DFT results

At the revTPSS level, the SrCd$_{2}$As$_{2}$(0001) surface (P$\bar{3}$m1, no. 164) (7.3 Å film) shows an electron affinity of 3.61 eV.

At the PET-MAD-S 1.6 (machine-learned potential) level, the zinc germanium arsenide(11$\bar{2}$0) surface (R3m, no. 160) (8.0 Å film) shows a surface energy of 0.64 J/m².